- ZrTi2VN4 (space group R-3m), C_N (next to 3 Ti and 3 Zr), 1 out of 16: GGA-PBEsol DOS near E_F (about ±0.4 eV) 0.439 states/eV per atom
- Ti5Ga2Sn (space group Fmmm), In substituting for Sn, 1 in 4: LDA DOS near E_F (about ±0.4 eV) 1.297 states/eV per atom
- Sr2YS3 (space group P-3m1), V_S⁰ (next to 6 Sr), supercell size: 24 atoms: HSE12s+SOC DOS near E_F (about ±0.4 eV) 0.252 states/eV per atom
- InGe6Te8 (space group R-3): r²SCAN+rVV10 DOS near E_F (about ±0.4 eV) 0.344 states/eV per atom
- YPd2Zn4 (space group P42/mnm): SOGGA DOS near E_F (about ±0.4 eV) 0.374 states/eV per atom
- MgRh2In (space group Fm-3m), Ag_Mg, 25% Ag substitution: GGA-PBEsol DOS near E_F (about ±0.4 eV) 0.543 states/eV per atom
- Nb2W2S7Te (space group P3m1), Sc_W (site 2 of 2), 1 out of 6: r²SCAN+D3(BJ) DOS near E_F (about ±0.4 eV) 0.503 states/eV per atom
- Ti3Se4STe (space group Cm): r²SCAN+D3(BJ) DOS near E_F (about ±0.4 eV) 0.335 states/eV per atom, ΔE_mix vs. P31m Ti3S5Te and P31m Ti3Se5Te -2.069 meV per atom
- Y2Rh3Cu (space group R-3m): TM DOS near E_F (about ±0.4 eV) 0.747 states/eV per atom
- Ti4Ru5Ga (space group P4/mmm), Pb substituting for Ga, 1 in 4: GGA-PBEsol DOS near E_F (about ±0.4 eV) 0.286 states/eV per atom
- Ti3PtC2 (space group P6_3/mmc), V_Ti⁰ (3-fold site), supercell size: 48 atoms: HSEsol DOS near E_F (about ±0.4 eV) 0.391 states/eV per atom
- delafossite PdCoO2 (space group R-3m), Rh_Pd, 25% Rh substitution: LDA DOS near E_F (about ±0.4 eV) 0.561 states/eV per atom